α-cristobalite SiO2(101) with 4.9 single silanols per nm², etch step (*O)SiF3 + HF(g) + NH3(g) → *OH + NH3(g) + SiF4(g) (HF breaking the last Si-O back bond, with NH3 as the proton's relay), 1.63 nm² cell by HSE06-D3(BJ)//r²SCAN+rVV10 with a CCSD(T) cluster correction (remark: r2SCAN+rVV10 missed its lab check on barriers; a barrierless path may exist; a higher saddle may lie on the way; a lower path may exist; the saddle covers only a later part of the step) => E(TS) − E(separated reactants) -0.91 eV
a-As$_{2}$Se$_{3}$, reaction Se-Se + HF → Se-F + H-Se of one molecule with one Se-Se bond, arithmetic mean across 3 typical bonds by r²SCAN on r²SCAN+rVV10 geometries (remark: barely checked against measurements; a learned potential made the glass; probably about 0.2 eV too low, to judge by coupled cluster on molecules; many such bonds gave no path; at some sites the attacked bond doesn't fully break) => energy of the transition state with respect to the separated reactants (free molecule and glass) 1.85 eV, E$_{a}$ (from the molecule's lowest state next to the bond) 2.09 eV